Simulation summary

Task: estimate the DFT (r2SCAN) result for oxygen vacancy near the a-SiO2/a-InGaZnO4 interface (site in the amorphous SiO2 film, 3.2 Å off interface 1, CN = 2 (Si)) (remark: one site in one model; one charge is only metastable; includes a wider rearrangement of the stack; not converged with the cell's size; the same calculation in HSE06 missed its lab check).
Answer: Fermi level above the amorphous InGaZnO4 VBM at which charge states +2 and +1 have equal formation energy 3.92 eV and Fermi level above the amorphous InGaZnO4 VBM at which charge states +2 and 0 have equal formation energy 2.11 eV